Relaxed structures from a DFT study of the Zn vacancy at the threading edge (a-type) dislocation in ZnO (P63mc)

They can include metastable forms and reference structures, such as a clean host or a free molecule. Learned potentials proposed many of the starting structures, and made any amorphous part.

The defect in the dipole's cell (O340Zn339, charge -2), relaxed in r2SCAN:
679
Lattice="27.3351 0 0 1.646 28.0585 -0.0001 0 0 10.4225" pbc="T T T"
Zn 19.632 0.192 0.004
Zn 17.955 2.941 0.005
Zn 21.323 2.909 0.006
Zn 19.661 5.649 0.008
Zn 22.995 5.649 0.005
Zn 16.324 5.721 -0.001
Zn 21.327 8.44 0.017
Zn 18.146 8.493 0.015
Zn 24.514 8.484 0.012
Zn 15.014 8.634 0.007
Zn 27.656 8.625 0.002
Zn 6.205 9.211 0.002
Zn 9.117 9.184 0.006
Zn 19.77 11.301 0.022
Zn 22.882 11.292 0.021
Zn 25.961 11.434 0.01
Zn 16.697 11.454 0.012
Zn 13.689 11.683 -0.001
Zn 7.668 12.103 -0.001
Zn 21.321 14.11 0.022
Zn 24.384 14.224 0.01
Zn 18.266 14.253 0.012
Zn 19.814 17.01 0.014
Zn 22.832 16.973 0.01
Zn 21.278 22.699 -0.001
Zn 21.337 19.693 0.175
O 7.645 23.27 1.798
O 9.135 9.231 1.948
O 6.193 9.253 1.943
O 4.573 11.987 1.95
O 6.095 14.916 1.947
O 9.23 14.914 1.949
O 1.433 17.564 1.947
O 4.515 17.714 1.934
O 10.797 17.717 1.937
O 7.657 17.756 1.928
O 24.069 20.154 1.947
O 27.063 20.343 1.943
O 15.561 20.366 1.948
O 2.854 20.472 1.926
O 6.049 20.529 1.88
O 9.252 20.533 1.881
O 12.44 20.486 1.929
O 28.216 23.084 1.948
O 4.258 23.237 1.887
O 11.021 23.264 1.89
O 5.922 25.951 1.911
O 9.365 25.982 1.912
O 19.633 0.184 1.993
O 23.006 0.205 1.988
O 16.259 0.265 1.989
O 26.434 0.332 1.977
O 2.56 0.505 1.965
O 12.838 0.452 1.98
O 6 0.642 1.963
O 9.403 0.631 1.972
O 17.959 2.933 1.993
O 21.321 2.9 1.993
O 24.7 2.948 1.988
O 14.577 3.047 1.99
O 0.791 3.075 1.982
O 11.145 3.248 1.989
O 4.251 3.275 1.982
O 7.696 3.449 1.998
O 19.663 5.648 1.994
O 22.991 5.648 1.992
O 16.333 5.722 1.992
O 26.342 5.722 1.987
O 2.404 5.881 1.982
O 12.967 5.871 1.987
O 5.866 6.183 1.995
O 9.523 6.152 1.996
O 21.327 8.446 1.99
O 18.148 8.501 1.989
O 24.512 8.493 1.986
O 15.016 8.647 1.982
O 27.654 8.639 1.977
O 3.36 8.866 1.963
O 11.975 8.856 1.968
O 19.776 11.311 1.985
O 22.876 11.302 1.984
O 25.949 11.445 1.976
O 16.71 11.465 1.98
O 1.625 11.686 1.964
O 13.698 11.69 1.969
O 10.751 11.974 1.953
O 7.669 12.116 1.953
O 21.322 14.129 1.976
O 24.364 14.239 1.969
O 18.287 14.271 1.973
O 15.294 14.528 1.965
O 27.357 14.51 1.961
O 3.013 14.765 1.951
O 12.302 14.764 1.955
O 22.811 17.013 1.957
O 19.839 17.057 1.963
O 25.762 17.326 1.954
O 16.881 17.359 1.959
O 13.872 17.574 1.951
O 21.348 19.997 2.012
O 18.577 20.19 1.954
O 21.273 22.738 2.001
O 17.789 22.93 1.979
O 24.763 22.877 1.978
O 14.368 23.135 1.952
O 19.596 25.536 1.991
O 22.961 25.51 1.99
O 26.389 25.642 1.975
O 16.172 25.72 1.976
O 2.501 25.828 1.951
O 12.754 25.913 1.954
Zn 7.651 19.647 2.547
Zn 23.05 21.812 2.543
Zn 6.012 22.435 2.53
Zn 9.277 22.44 2.532
Zn 16.237 2.143 2.608
Zn 19.632 2.059 2.611
Zn 23.025 2.079 2.608
Zn 26.449 2.202 2.602
Zn 12.809 2.328 2.602
Zn 2.572 2.369 2.597
Zn 6.009 2.512 2.596
Zn 9.371 2.506 2.598
Zn 17.979 4.801 2.617
Zn 21.329 4.768 2.618
Zn 24.687 4.815 2.613
Zn 0.743 4.939 2.606
Zn 14.614 4.915 2.611
Zn 4.19 5.135 2.608
Zn 11.189 5.114 2.609
Zn 7.689 5.341 2.612
Zn 19.721 7.509 2.626
Zn 22.935 7.509 2.625
Zn 16.534 7.576 2.623
Zn 26.132 7.574 2.618
Zn 1.926 7.696 2.609
Zn 13.415 7.694 2.614
Zn 4.936 7.885 2.603
Zn 10.398 7.87 2.607
Zn 21.324 10.3 2.629
Zn 24.463 10.347 2.625
Zn 18.19 10.356 2.627
Zn 15.118 10.503 2.617
Zn 27.546 10.492 2.613
Zn 3.219 10.717 2.597
Zn 12.11 10.71 2.601
Zn 6.156 11.083 2.609
Zn 9.169 11.065 2.611
Zn 22.882 13.148 2.623
Zn 19.756 13.158 2.624
Zn 16.694 13.319 2.612
Zn 25.962 13.297 2.61
Zn 1.621 13.547 2.595
Zn 13.701 13.553 2.598
Zn 4.607 13.836 2.597
Zn 10.712 13.825 2.599
Zn 7.662 13.962 2.601
Zn 21.312 15.961 2.619
Zn 18.245 16.117 2.607
Zn 24.404 16.081 2.604
Zn 15.283 16.393 2.597
Zn 27.366 16.374 2.593
Zn 3.037 16.631 2.586
Zn 12.273 16.63 2.589
Zn 6.103 16.784 2.581
Zn 9.21 16.782 2.582
Zn 22.789 18.834 2.607
Zn 19.872 18.886 2.614
Zn 16.991 19.221 2.593
Zn 25.648 19.185 2.589
Zn 1.348 19.433 2.578
Zn 13.945 19.444 2.582
Zn 4.493 19.602 2.575
Zn 10.805 19.603 2.577
Zn 19.483 21.892 2.552
Zn 16.016 22.196 2.561
Zn 26.55 22.161 2.554
Zn 2.644 22.339 2.555
Zn 12.623 22.353 2.561
Zn 21.274 24.621 2.594
Zn 24.713 24.745 2.586
Zn 17.832 24.801 2.587
Zn 28.175 24.95 2.571
Zn 14.398 25.003 2.574
Zn 4.272 25.081 2.551
Zn 7.65 25.077 2.562
Zn 11.01 25.108 2.555
Zn 19.571 27.421 2.602
Zn 22.972 27.392 2.602
Zn 26.405 27.518 2.594
Zn 16.142 27.6 2.593
Zn 2.53 27.694 2.581
Zn 5.969 27.788 2.591
Zn 9.331 27.818 2.592
Zn 12.711 27.783 2.582
Zn 7.656 8.375 2.782
O 5.729 22.308 4.404
O 9.56 22.312 4.405
O 7.65 25.415 4.429
O 6.109 16.736 4.543
O 9.204 16.734 4.544
O 22.789 18.795 4.548
O 4.452 19.519 4.536
O 10.845 19.522 4.539
O 7.65 19.601 4.519
O 2.548 22.331 4.539
O 12.721 22.344 4.542
O 4.228 25.14 4.539
O 11.054 25.161 4.541
O 19.632 2.08 4.6
O 23.017 2.107 4.596
O 16.245 2.168 4.597
O 26.435 2.243 4.588
O 2.552 2.428 4.584
O 12.822 2.362 4.593
O 6.005 2.542 4.587
O 9.392 2.546 4.591
O 17.984 4.819 4.598
O 21.326 4.788 4.598
O 24.677 4.84 4.594
O 14.623 4.936 4.595
O 0.731 4.972 4.588
O 11.196 5.142 4.597
O 4.191 5.162 4.595
O 7.694 5.315 4.613
O 19.722 7.517 4.594
O 22.93 7.519 4.592
O 16.541 7.58 4.589
O 26.122 7.584 4.584
O 1.917 7.7 4.572
O 13.425 7.696 4.577
O 4.92 7.884 4.559
O 10.412 7.868 4.565
O 7.653 8.058 4.616
O 21.323 10.3 4.593
O 24.462 10.344 4.588
O 18.189 10.351 4.59
O 15.117 10.49 4.582
O 27.546 10.481 4.578
O 3.222 10.711 4.564
O 12.107 10.701 4.569
O 6.176 11.024 4.556
O 9.149 11.002 4.56
O 19.752 13.147 4.585
O 22.884 13.139 4.584
O 16.685 13.301 4.577
O 25.968 13.281 4.574
O 1.624 13.526 4.564
O 13.697 13.531 4.569
O 4.62 13.797 4.557
O 10.699 13.785 4.56
O 7.662 13.915 4.555
O 21.311 15.942 4.573
O 18.237 16.092 4.567
O 24.409 16.059 4.562
O 15.288 16.374 4.567
O 27.36 16.356 4.562
O 3.028 16.585 4.551
O 12.281 16.585 4.554
O 19.856 18.838 4.557
O 17.009 19.209 4.564
O 25.624 19.176 4.558
O 1.323 19.407 4.55
O 13.968 19.417 4.554
O 19.458 21.91 4.594
O 23.088 21.852 4.595
O 16.04 22.19 4.568
O 26.531 22.159 4.565
O 21.273 24.607 4.607
O 17.842 24.823 4.588
O 24.705 24.772 4.588
O 14.427 25.035 4.567
O 28.146 24.988 4.564
O 19.577 27.436 4.599
O 22.966 27.409 4.599
O 16.157 27.632 4.587
O 26.39 27.555 4.586
O 2.499 27.745 4.57
O 12.742 27.823 4.573
O 5.922 27.893 4.566
O 9.374 27.916 4.567
Zn 6.064 20.61 5.131
Zn 9.233 20.614 5.132
Zn 4.274 23.247 5.138
Zn 11.001 23.27 5.14
Zn 5.974 25.919 5.136
Zn 9.316 25.95 5.138
Zn 19.632 0.194 5.215
Zn 23.008 0.218 5.209
Zn 16.257 0.277 5.208
Zn 26.439 0.351 5.198
Zn 2.557 0.521 5.187
Zn 12.832 0.466 5.199
Zn 5.999 0.607 5.16
Zn 9.407 0.635 5.188
Zn 17.957 2.943 5.217
Zn 21.322 2.911 5.218
Zn 24.703 2.96 5.21
Zn 0.795 3.091 5.2
Zn 14.571 3.058 5.208
Zn 4.259 3.275 5.189
Zn 11.138 3.261 5.199
Zn 7.691 3.412 5.193
Zn 16.325 5.722 5.21
Zn 19.662 5.651 5.219
Zn 22.994 5.651 5.217
Zn 26.351 5.723 5.203
Zn 2.427 5.878 5.18
Zn 12.947 5.87 5.189
Zn 5.912 6.21 5.157
Zn 9.476 6.173 5.162
Zn 21.326 8.441 5.228
Zn 18.146 8.494 5.226
Zn 24.514 8.485 5.223
Zn 15.015 8.634 5.218
Zn 27.656 8.624 5.213
Zn 11.982 8.847 5.208
Zn 3.351 8.858 5.204
Zn 6.205 9.207 5.212
Zn 9.116 9.182 5.217
Zn 19.77 11.302 5.233
Zn 22.882 11.293 5.232
Zn 25.961 11.434 5.221
Zn 16.698 11.454 5.223
Zn 1.633 11.677 5.206
Zn 13.69 11.681 5.21
Zn 4.588 11.967 5.202
Zn 10.734 11.953 5.204
Zn 7.668 12.097 5.211
Zn 21.321 14.111 5.233
Zn 24.384 14.224 5.221
Zn 18.266 14.254 5.223
Zn 15.273 14.525 5.205
Zn 27.376 14.508 5.202
Zn 3.031 14.752 5.198
Zn 12.282 14.75 5.201
Zn 6.104 14.911 5.198
Zn 9.22 14.909 5.199
Zn 19.814 17.011 5.225
Zn 22.832 16.974 5.221
Zn 25.779 17.334 5.198
Zn 16.863 17.363 5.202
Zn 1.456 17.567 5.191
Zn 13.848 17.576 5.194
Zn 4.528 17.703 5.185
Zn 10.782 17.706 5.187
Zn 7.656 17.777 5.175
Zn 18.576 20.193 5.206
Zn 24.059 20.157 5.204
Zn 15.547 20.375 5.192
Zn 27.073 20.354 5.189
Zn 2.882 20.497 5.152
Zn 12.409 20.508 5.156
Zn 21.278 22.699 5.21
Zn 17.784 22.946 5.201
Zn 24.772 22.896 5.202
Zn 28.206 23.109 5.179
Zn 14.379 23.156 5.182
Zn 19.597 25.537 5.207
Zn 22.96 25.511 5.208
Zn 16.165 25.738 5.197
Zn 26.395 25.664 5.197
Zn 2.514 25.848 5.176
Zn 12.74 25.925 5.177
Zn 21.338 19.698 5.384
O 4.511 17.694 7.15
O 7.657 17.753 7.139
O 2.841 20.469 7.126
O 6.032 20.523 7.106
O 9.269 20.528 7.107
O 12.453 20.482 7.13
O 4.247 23.229 7.128
O 11.033 23.256 7.13
O 5.924 25.976 7.133
O 9.363 26.005 7.135
O 19.633 0.185 7.204
O 23.005 0.206 7.199
O 16.261 0.267 7.2
O 26.43 0.334 7.189
O 2.545 0.518 7.18
O 12.841 0.454 7.193
O 9.417 0.645 7.187
O 6 0.656 7.166
O 17.96 2.934 7.205
O 21.32 2.901 7.205
O 24.698 2.95 7.2
O 14.578 3.048 7.201
O 0.786 3.082 7.194
O 4.247 3.279 7.193
O 11.149 3.253 7.201
O 7.699 3.454 7.208
O 19.663 5.649 7.206
O 22.991 5.649 7.204
O 16.333 5.722 7.203
O 26.34 5.724 7.198
O 2.402 5.883 7.193
O 12.969 5.872 7.199
O 5.866 6.184 7.206
O 9.524 6.154 7.207
O 21.327 8.447 7.202
O 18.148 8.502 7.2
O 24.511 8.494 7.197
O 15.016 8.647 7.193
O 27.653 8.639 7.188
O 3.36 8.865 7.174
O 11.975 8.855 7.179
O 9.134 9.23 7.159
O 6.194 9.252 7.154
O 19.776 11.311 7.197
O 22.876 11.302 7.195
O 25.949 11.444 7.187
O 16.71 11.464 7.191
O 1.624 11.684 7.176
O 13.699 11.688 7.18
O 4.573 11.985 7.161
O 10.751 11.972 7.165
O 7.669 12.113 7.165
O 21.322 14.129 7.187
O 24.364 14.239 7.18
O 18.288 14.271 7.184
O 15.294 14.526 7.176
O 27.356 14.509 7.172
O 3.011 14.758 7.163
O 12.304 14.757 7.166
O 6.095 14.911 7.16
O 9.23 14.91 7.161
O 22.81 17.014 7.169
O 19.839 17.057 7.175
O 25.76 17.326 7.165
O 16.883 17.359 7.171
O 1.431 17.559 7.157
O 13.874 17.569 7.161
O 10.801 17.696 7.152
O 21.348 19.999 7.223
O 18.578 20.191 7.165
O 24.067 20.155 7.158
O 27.057 20.345 7.153
O 15.567 20.368 7.158
O 21.273 22.739 7.213
O 17.794 22.931 7.191
O 24.758 22.879 7.19
O 14.384 23.14 7.167
O 28.201 23.089 7.164
O 19.597 25.538 7.203
O 22.96 25.512 7.202
O 26.386 25.645 7.187
O 16.175 25.724 7.188
O 2.498 25.831 7.163
O 12.757 25.916 7.167
O 7.645 23.273 7.432
Zn 7.651 19.649 7.738
Zn 2.615 22.328 7.748
Zn 5.98 22.422 7.678
Zn 9.311 22.426 7.68
Zn 4.272 25.091 7.746
Zn 7.65 25.14 7.694
Zn 16.238 2.144 7.82
Zn 19.632 2.06 7.823
Zn 23.024 2.081 7.82
Zn 26.447 2.205 7.813
Zn 12.811 2.331 7.813
Zn 2.566 2.382 7.807
Zn 6.009 2.524 7.799
Zn 9.376 2.519 7.809
Zn 17.98 4.802 7.829
Zn 21.328 4.769 7.83
Zn 24.686 4.816 7.825
Zn 0.741 4.944 7.818
Zn 14.615 4.916 7.823
Zn 4.189 5.139 7.817
Zn 11.191 5.118 7.821
Zn 7.689 5.345 7.821
Zn 19.721 7.51 7.838
Zn 22.934 7.51 7.836
Zn 16.535 7.576 7.834
Zn 26.131 7.576 7.83
Zn 1.925 7.698 7.821
Zn 13.416 7.695 7.826
Zn 4.936 7.886 7.815
Zn 10.399 7.871 7.818
Zn 21.324 10.301 7.841
Zn 24.462 10.347 7.836
Zn 18.191 10.356 7.838
Zn 15.119 10.502 7.828
Zn 27.545 10.492 7.824
Zn 3.219 10.716 7.809
Zn 12.111 10.709 7.813
Zn 6.156 11.081 7.821
Zn 9.169 11.063 7.823
Zn 22.882 13.148 7.834
Zn 19.757 13.158 7.835
Zn 16.695 13.319 7.823
Zn 25.96 13.297 7.821
Zn 1.618 13.544 7.807
Zn 13.703 13.55 7.811
Zn 4.607 13.833 7.809
Zn 10.712 13.822 7.811
Zn 7.662 13.958 7.814
Zn 21.312 15.961 7.831
Zn 18.247 16.117 7.818
Zn 24.403 16.081 7.815
Zn 15.287 16.391 7.807
Zn 27.362 16.371 7.803
Zn 3.029 16.62 7.799
Zn 12.281 16.62 7.802
Zn 6.107 16.779 7.793
Zn 9.206 16.777 7.794
Zn 22.787 18.834 7.817
Zn 19.873 18.886 7.824
Zn 16.995 19.22 7.803
Zn 25.645 19.184 7.799
Zn 1.339 19.429 7.782
Zn 13.954 19.439 7.786
Zn 4.47 19.579 7.752
Zn 10.828 19.58 7.755
Zn 23.047 21.812 7.756
Zn 19.486 21.892 7.764
Zn 16.027 22.194 7.774
Zn 26.54 22.159 7.767
Zn 12.654 22.343 7.752
Zn 21.274 24.622 7.806
Zn 24.712 24.747 7.798
Zn 17.833 24.803 7.799
Zn 14.401 25.009 7.787
Zn 28.171 24.955 7.784
Zn 11.011 25.117 7.75
Zn 19.572 27.422 7.814
Zn 22.971 27.393 7.814
Zn 26.402 27.521 7.806
Zn 16.144 27.602 7.806
Zn 2.524 27.696 7.794
Zn 5.959 27.827 7.768
Zn 12.717 27.785 7.796
Zn 9.34 27.855 7.772
Zn 7.655 8.374 7.994
O 4.452 19.55 9.728
O 7.65 19.606 9.713
O 10.844 19.552 9.73
O 2.598 22.328 9.741
O 12.672 22.34 9.743
O 5.928 22.396 9.715
O 9.362 22.4 9.717
O 4.246 25.13 9.734
O 7.649 25.222 9.73
O 11.034 25.15 9.736
O 19.632 2.079 9.812
O 23.019 2.104 9.808
O 16.243 2.165 9.809
O 26.44 2.238 9.8
O 2.56 2.419 9.796
O 12.817 2.357 9.805
O 6.005 2.549 9.795
O 9.384 2.537 9.804
O 17.984 4.817 9.81
O 21.326 4.786 9.81
O 24.679 4.838 9.806
O 14.622 4.934 9.807
O 0.734 4.968 9.801
O 11.193 5.138 9.809
O 4.191 5.166 9.805
O 7.694 5.318 9.823
O 19.722 7.516 9.806
O 22.93 7.518 9.804
O 16.54 7.579 9.8
O 26.123 7.582 9.795
O 1.917 7.702 9.783
O 13.424 7.695 9.789
O 4.92 7.888 9.771
O 10.412 7.869 9.776
O 7.653 8.061 9.828
O 21.323 10.299 9.804
O 24.463 10.343 9.799
O 18.188 10.35 9.802
O 15.116 10.491 9.794
O 27.547 10.482 9.789
O 3.222 10.713 9.776
O 12.106 10.703 9.781
O 6.176 11.028 9.768
O 9.149 11.006 9.772
O 19.752 13.147 9.796
O 22.884 13.138 9.795
O 16.684 13.301 9.788
O 25.968 13.281 9.785
O 1.626 13.53 9.777
O 13.694 13.535 9.781
O 4.62 13.803 9.768
O 10.698 13.79 9.771
O 7.662 13.923 9.768
O 21.311 15.941 9.784
O 18.237 16.091 9.779
O 24.409 16.059 9.774
O 15.288 16.374 9.777
O 27.359 16.357 9.772
O 3.032 16.597 9.765
O 12.278 16.596 9.769
O 6.105 16.748 9.756
O 9.207 16.746 9.758
O 19.856 18.837 9.767
O 22.789 18.793 9.758
O 17.01 19.209 9.774
O 25.623 19.176 9.768
O 1.323 19.409 9.758
O 13.968 19.418 9.762
O 19.454 21.912 9.806
O 23.093 21.854 9.807
O 16.023 22.193 9.782
O 26.549 22.162 9.779
O 21.273 24.607 9.819
O 17.837 24.821 9.8
O 24.71 24.771 9.8
O 14.414 25.028 9.78
O 28.16 24.982 9.777
O 19.575 27.435 9.811
O 22.968 27.408 9.811
O 16.151 27.627 9.8
O 26.396 27.551 9.798
O 2.513 27.737 9.784
O 12.729 27.814 9.788
O 5.949 27.876 9.759
O 9.347 27.899 9.761
Zn 7.645 23.294 10.199
Zn 6.045 20.563 10.348
Zn 9.252 20.567 10.349
Zn 4.287 23.244 10.346
Zn 10.993 23.266 10.349
Zn 23.012 0.214 10.42
Zn 16.252 0.273 10.419
Zn 26.447 0.346 10.41
Zn 2.573 0.517 10.399
Zn 12.823 0.46 10.41
Zn 5.998 0.637 10.392
Zn 9.392 0.629 10.401
Zn 24.707 2.957 10.421
Zn 0.8 3.087 10.413
Zn 14.568 3.054 10.419
Zn 4.259 3.284 10.404
Zn 11.133 3.257 10.411
Zn 7.691 3.419 10.408
Zn 26.352 5.721 10.415
Zn 2.426 5.88 10.393
Zn 12.945 5.869 10.401
Zn 5.912 6.214 10.369
Zn 9.477 6.174 10.375
Zn 11.982 8.848 10.42
Zn 3.35 8.86 10.416
Zn 1.633 11.68 10.418
Zn 4.588 11.971 10.413
Zn 10.734 11.957 10.416
Zn 15.273 14.525 10.418
Zn 27.376 14.508 10.414
Zn 3.032 14.759 10.41
Zn 12.281 14.757 10.413
Zn 6.102 14.919 10.409
Zn 9.221 14.917 10.411
Zn 25.777 17.333 10.41
Zn 16.865 17.362 10.414
Zn 1.452 17.566 10.405
Zn 13.853 17.575 10.409
Zn 4.527 17.722 10.396
Zn 10.783 17.724 10.398
Zn 7.656 17.781 10.388
Zn 18.578 20.192 10.419
Zn 24.057 20.156 10.416
Zn 15.551 20.372 10.407
Zn 27.069 20.352 10.403
Zn 2.865 20.488 10.385
Zn 12.426 20.499 10.388
Zn 17.775 22.945 10.413
Zn 24.781 22.896 10.414
Zn 14.352 23.149 10.394
Zn 28.234 23.104 10.391
Zn 19.595 25.534 10.418
Zn 22.963 25.509 10.419
Zn 16.156 25.732 10.408
Zn 26.404 25.658 10.408
Zn 2.529 25.84 10.389
Zn 12.725 25.916 10.39
Zn 5.952 25.966 10.361
Zn 9.334 25.992 10.362
